At the GGA-PBEsol level, the band of the umbrella of SiH3 bonded to Si (one mode per cell) at the reacting site after the step SiH3Cl(g) → SiH3* + Cl* (at two bonded surface atoms (bare Si and bare Si)) on otherwise H-terminated Si(110) (computational cell 1.3 nm² in area) (remark: not checked against measurements; the product may have lower forms; rough, from few k-points) shows an infrared band strength per cell, summed over the two in-plane axes of 160 km/mol.
According to r2SCAN+rVV10, the band of the bend of OH bonded to Si (mixed with the motion of the slab's own bonds; the higher in wavenumber of 2 such; 3 modes per cell) at the reacting site before the step Mo(CO)6 → Mo(CO)5* + CO on α-cristobalite SiO2(101) with 4.9 single silanols per nm² (1.6 nm² cell) (remark: not checked against measurements) has an infrared intensity I_⊥ (per cell, field perpendicular to the surface plane) of 49 km/mol.